compound, space group, functional, remark, ratio of the largest to the smallest principal lattice thermal conductivity at room temperature in r2SCAN with van der Waals interactions, smallest principal value of the lattice thermal conductivity tensor at room temperature from the Boltzmann transport equation with r²SCAN [W m-1 K-1], direction-averaged lattice contribution to the thermal conductivity at room temperature from Boltzmann transport theory at the r2SCAN level [W m-1 K-1]
InAsTe₃, P2₁/m, Boltzmann equation in r2SCAN+rVV10, without scattering by electrons, 3.37, 0.47, 1.10